With GGA-PBEsol, we obtain for a neutral Nb-on-Ta antisite (NbTa) (site 2 of 2) in TaNb2P3 in No. 8 (calculated in a cell of 48 atoms) (remark: doubtful: it relaxed to a cell whose proportions differ from the given one's by over 8%) a theoretical gap between filled and empty levels of 0.000 eV.
Calculations on Cl on the Te site (ClTe) (site 1 of 5) in CdHg7S3Te5 in No. 1 (1/10 substitution) with HSE yield a theoretical gap between filled and empty levels of 0.000 eV.
With optB88-vdW, we obtain for S on the P site (SP) (site 3 of 3) in B5P3AsSb in No. 160 (1/12 substitution) a theoretical gap between filled and empty levels of 0.000 eV.
Calculations on Cu on the Mg site (CuMg) in MgGeO3 ilmenite (1/8 substitution) with HSE yield a theoretical gap between filled and empty levels of 3.200 eV, a net spin moment of the cell of 1 μB and a largest spin moment on one atom of 0.801 μB.
Calculations on Ta on the Zn site (TaZn) in orthorhombic ZnSiN2 in No. 33 (1/8 substitution) with RS-DDH yield a theoretical gap between filled and empty levels of 1.018 eV.
Calculations on a neutral missing Cd atom (VCd) (site 2 of 3) in Cd5HgTe6 in No. 146 (calculated in a cell of 24 atoms) with DD-r²SCANH yield a theoretical gap between filled and empty levels of 0.000 eV.
Calculations on I on the S site (IS) (site 1 of 4) in SeS2 in No. 1 (12.5% I doping) with PBEsol+D3(BJ) (remark: doubtful: the cells may differ in a second way, such as a distortion that only some of them made, so their differences needn't come from the stated change) yield a theoretical gap between filled and empty levels of 0.000 eV.
With TM, we obtain for RuCuAl in No. 216 a theoretical gap between filled and empty levels of 0.000 eV.
Calculations on P on the Se site (PSe) in Cd3Zn3S4Se2 in No. 115 (1/4 substitution) with DFT-LDA yield a theoretical gap between filled and empty levels of 0.000 eV.
With DD-r²SCANH, we obtain for Ge on the Cd site (GeCd) in CdIn2O4 in No. 141 (1/4 substitution) a theoretical gap between filled and empty levels of 1.709 eV.
With HSE, we obtain for a neutral In vacancy (site 1 of 5) in In5Ga2P6As in R3m (42-atom cell) (remark: doubtful: the run may have ended in a false, metastable or unconverged electronic or spin state) a theoretical gap between filled and empty levels of 0.000 eV, a net spin moment of the cell of 0.000 μB and a largest spin moment on one atom of 0.175 μB.
Calculations on As on the S site (AsS) (next to 2 Hg and 4 Mg) in Mg3HgS4 in No. 65 (1/16 substitution) with optPBE-vdW yield a theoretical gap between filled and empty levels of 0.000 eV.